Calculated properties

1. a-InZnO (In:Zn = 1:3), O atom (neighbours Zn at 1.99 Å (which has 3 O), Zn at 2.02 Å (4 O), In at 2.13 Å (6 O), In at 2.30 Å (6 O)), quenched structure 4, no defects, broadening of 1 eV, energy axis shifted so the ZnO peak matches experiment: LAK with a full core hole on r2SCAN geometries (remark: not checked against measurements; a learned potential made the glass) cross section at the 1st of 2 maxima in the O K-edge NEXAFS spectrum 1.15 Mb, cross section at the 2nd of 2 maxima in the O K-edge NEXAFS 0.74 Mb
2. Rh(111) with 4.0 F per nm² on its terrace, etch step *RhF + *F → RhF2(g) (the Rh is an adatom, and takes F from the terrace), 0.99 nm² cell: r2SCAN+rVV10 (remark: r2SCAN+rVV10's magnetism here may be an artefact; the saddle may be that of another motion) transition-state Bader charge of the reacting F atom -0.59 e
3. cubic Mo (No. 229), freestanding 1.78 nm thick membrane with (110) surface orientation, made, 8 monolayers, 300 K, transport along [1-1-1]: RPBE on rescaled r2SCAN geometries (remark: not checked against measurements) ballistic conductance per unit width G/W 30.6 G₀/nm, Sharvin conductance per unit cross section G$_{Sh}$/A 1.32 ×10¹⁵ S/m², ballistic G/A as a fraction of the bulk value 1.08, (σ/τ)/(σ/τ)_bulk at equal constant τ 0.906
4. isolated neutral Cu–Xe diatomic system, lowest-energy electronic solution found, head-on encounter, energy as E$_{CM}$: scalar-relativistic Hartree-Fock (remark: not checked against measurements) minimum approach distance at an energy of 1000 eV 0.641 Å, minimum approach distance at an energy of 3000 eV 0.4583 Å
5. silanol-terminated SiO$_2$ (α-cristobalite, (101) face) with 4.9 single ≡Si–OH sites per nm², surface O atom (bonded to Si, and to W of the adsorbate; 0.4 Å below the adsorbate-free surface's top heavy atom) beside the adsorbed product of the step O-H* + W(NtBu)2(NMe2)2 → O-W(NtBu)2(NMe2)* + HNMe2, areal coverage of 0.61 per square nanometer: HSE06 ΔSCF on r2SCAN+rVV10 geometries (remark: its lab check passed, but had no case like this; the product may have lower forms) O 1s core-electron binding energy (CEBE) from the adsorbate-free substrate's vacuum level on a scale anchored to one measured line 536.93 eV, O 1s binding energy shift relative to the substrate peak -1.02 eV
6. NbCl$_5$* + Si* -> NbCl$_4$* + SiCl* step on the Si-terminated NbSi$_2$(10-12) slab: RPBE//rev-vdW-DF2 (remark: the saddle has no imaginary mode on a rigid slab) activation barrier with respect to the separately adsorbed reactants 1.40 eV
7. wurtzite AlN in which Ca replaces 12.5% of the cations and 4.17% of the N sites are left vacant for charge compensation, stress-free, Al$_{42}$Ca$_6$N$_{46}$ SQS supercell, one configuration, monodomain: DFT (LDA) (remark: not checked against measurements) stress-form piezoelectric constant (e33) 1.84 C/m², stress-form piezoelectric constant (e31) -0.69 C/m², stress-form piezoelectric constant (e15) -0.45 C/m², substrate-clamped piezoelectric coefficient (e$_{31}$,f) -1.43 C/m²
8. shorted thin-film capacitor of wurtzite-structured Ga$_{0.67}$Sc$_{0.33}$N(0001) with Ti-terminated TiN(111) as top and bottom electrodes, thickness: 8 cation planes, alloy ordering: zigzag chains of the minority cation, electrodes: B1 TiN strained to the film, domain state: single: PBEsol on r2SCAN+rVV10 geometries (remark: not checked against measurements; an interface reacted) E$_⊥$ in the film (normal to the film plane, negative if opposing P) -3.8 MV/cm